When MoSi2-type AlCr2 (under 6 GPa pressure) is calculated with PBEsol+DMFT, the largest paramagnetic-state d-shell local moment at long times is 0.258 μ_B, the maximum equal-time d-shell moment is 1.931 μ_B and the ratio of the quasiparticle effective mass to the band mass is 1.317. When orthorhombic Co5IrMo2 (Amm2, orthorhombic) is calculated with PBEsol+DMFT, the largest paramagnetic-state d-shell local moment at long times is 0.368 μ_B, the maximum equal-time d-shell moment is 1.772 μ_B and the ratio of the quasiparticle effective mass to the band mass is 1.557. We ran PBEsol+DMFT on tetragonal CuMn2Ni5 (I4/mmm, tetragonal) and found that its largest paramagnetic-state d-shell local moment at long times is 3.494 μ_B and its maximum equal-time d-shell moment is 3.658 μ_B. We ran PBEsol+DMFT on ZrNbSi2Bi2 (P4mm) and found that its largest paramagnetic-state d-shell local moment at long times is 0.063 μ_B, its maximum equal-time d-shell moment is 1.739 μ_B and its ratio of the quasiparticle effective mass to the band mass is 1.039.